Computed values

Q: What does DFT (r2SCAN) give for fcc Cu Σ5(310)[001] STGB (Pb on a host site at the boundary) (0.20 nm² of GB area per Pb atom, stretched perpendicular to the GB plane at 0 K, in-plane lattice parameters fixed, bicrystal of 40 sites, 3.6 Å minimum width, GBs 12 Å apart, strain measured from the undoped bicrystal length, tension taken as positive) (remark: not fully relaxed)?
A: The normal component of stress at 21% extension is 7.9 GPa.

Task: estimate the r2SCAN+rVV10 result for the reaction CH3* + H* → CH4(g) (recombinative desorption) at the two atoms of one dimer (Si-CH3 and Si-H) on otherwise clean Si(001)-2×1 (2.36 nm² cell).
Answer: difference in zero-point energy between the separated products and the reactant state (products minus reactant) -0.01 eV

Q: What does r2SCAN-D4//ωB97X-D3(BJ) give for the gas-phase dissociation Si(allyl)H3 → Si(allyl)H2 + H (remark: not checked against measurements)?
A: The bond dissociation energy at 0 K is 3.70 eV.

Task: estimate the RPBE//rev-vdW-DF2 result for the reaction Ir(Cp)* + O* → Ir(cyclo[CCHCHCHCH])* + OH* on Ir(211) (remark: this method puts whole depositions too far uphill).
Answer: surface reaction energy ΔE, each adsorbate in its own cell 0.31 eV

Q: What does r2SCAN+rVV10 give for an inhibitor layer of 1,3-diisopropylimidazol-2-ylidene (bound by IiPr → C9H15N2* + ½ H2) on bare W(110) (1.48 nm² cell) (remark: this method missed its lab check on layers' densities and losses)?
A: The full-layer coverage, until sites run out or further molecules gain over 2.0 eV less than the first is 1.3 molecules per nm².

Q: What does ωB97M-V/C-PCM//B3LYP-D4 give for the aqueous cleavage of the Si-H bond of SiH(SiH3)2-H (a cluster model of silicon) by OH⁻ with N(CH3)4⁺ (3 additional explicit water molecules, 1 M preassociated etchant, associative pathway) (remark: this method missed its lab check)?
A: The free energy of the pre-reaction complex with respect to the isolated reactants at 25 °C is 32.1 kJ mol⁻¹, the activation free energy from the separated reactants to the first transition state (Si–O bond formation) at 25 °C is 35.7 kJ mol⁻¹, the ΔG for forming the first intermediate, an adduct, from the separate reactants at 25 °C is 19.8 kJ mol⁻¹, the Gibbs free energy of the second intermediate (bond cleaved, new group on the central atom) relative to the separated reactants at 25 °C is 45.5 kJ mol⁻¹ and the ΔG of the product complex vs. separated reactants (25 °C) is -59.0 kJ mol⁻¹.

Q: What does r2SCAN+rVV10//rev-vdW-DF2 give for the NH₂-covered Si-terminated HfSi(210) surface (cell axes b < c < a) (A = 1.07 nm²) (remark: not checked against measurements; the surface itself rearranges)?
A: The ΔEf per adsorbate at 9.4 nm^-2 vs. NH₃(g) and H₂(g), mean is -0.58 eV.

Task: estimate the r2SCAN-D4//ωB97X-D3(BJ) result for the gas-phase ion-pair formation e⁻ + NiH(dmap) → Ni(dmap)⁺ + H⁻ + e⁻ (dmap: 1-dimethylamino-2-propoxo) (remark: not checked against measurements).
Answer: thermochemical threshold at 0 K 8.49 eV